Within r2SCAN+U+rVV10, SnCo₂NiO₆ (R-3) is found to have a calculated density of 6.69 g cm⁻³ and a signed distance to the hull of all other phases (positive above) of 71 meV per atom. Cr₂LaB₃ (P-3m1) was studied in r²SCAN, where its calculated density equals 5.37 g cm⁻³ and its cohesive energy (E_coh) equals 5.25 eV/atom. CoMg₂Se₃ (Cmc2₁) was studied in r2SCAN+U, where its calculated density equals 3.80 g cm⁻³. Rh3V2O10 (P21/c) was studied in r²SCAN, where its calculated density equals 6.14 g cm⁻³ and its cohesive energy (E_coh) equals 5.26 eV/atom. Within r2SCAN+U, Ag3NiNbO5 (P4mm) is found to have a calculated density of 6.65 g cm⁻³, a signed distance to the hull of all other phases (positive above) of 244 meV per atom and a density of states at the Fermi energy of 0.16 per eV per atom. Within r2SCAN+rVV10, GaRuMn₃Sb₅ (P6₃mc) is found to have a calculated density of 6.94 g cm⁻³, a signed distance to the hull of all other phases (positive above) of 128 meV per atom, a cohesive energy (E_coh) of 3.55 eV/atom and a density of states at the Fermi energy of 0.31 per eV per atom. Within r²SCAN, CdBaO₂ (Fdd2) is found to have a calculated density of 6.64 g cm⁻³ and a cohesive energy (E_coh) of 4.18 eV/atom. AgGeSb₂ (Pm) (no spin) was studied in r2SCAN+rVV10, where its calculated density equals 6.92 g cm⁻³, its cohesive energy (E_coh) equals 3.15 eV/atom and its density of states at the Fermi energy equals 0.252 per eV per atom. Rh₂GeS₅ (P-1) was studied in r2SCAN+rVV10, where its calculated density equals 4.92 g cm⁻³, its signed distance to the hull of all other phases (positive above) equals 31 meV per atom and its cohesive energy (E_coh) equals 4.41 eV/atom. IrLuO₄ (P2₁/c) was studied in r²SCAN, where its calculated density equals 10.23 g cm⁻³, its signed distance to the hull of all other phases (positive above) equals 51 meV per atom and its cohesive energy (E_coh) equals 5.85 eV/atom. Within r²SCAN, Si2CO6 (I41/amd) is found to have a calculated density of 2.23 g cm⁻³, a signed distance to the hull of all other phases (positive above) of 16 meV per atom and a cohesive energy (E_coh) of 6.23 eV/atom. Ni₂Y₂S₅ (Cmc2₁) was studied in r²SCAN, where its calculated density equals 4.67 g cm⁻³, its signed distance to the hull of all other phases (positive above) equals 86 meV per atom and its cohesive energy (E_coh) equals 5.06 eV/atom. Within r²SCAN, BeSrRb₂H₆ (P-1) is found to have a calculated density of 2.83 g cm⁻³, a signed distance to the hull of all other phases (positive above) of 46 meV per atom and a cohesive energy (E_coh) of 2.52 eV/atom. GaFe₃O₆ (Ia-3) was studied in r2SCAN+U, where its calculated density equals 5.35 g cm⁻³ and its signed distance to the hull of all other phases (positive above) equals 42 meV per atom. Within r²SCAN, Ca3RuO5 (Cc) is found to have a calculated density of 4.22 g cm⁻³, a signed distance to the hull of all other phases (positive above) of 57 meV per atom and a cohesive energy (E_coh) of 5.50 eV/atom. Within r²SCAN, Hf2Ga2N (P-1) is found to have a calculated density of 10.79 g cm⁻³, a signed distance to the hull of all other phases (positive above) of 97 meV per atom, a cohesive energy (E_coh) of 5.61 eV/atom and a density of states at the Fermi energy of 0.25 per eV per atom.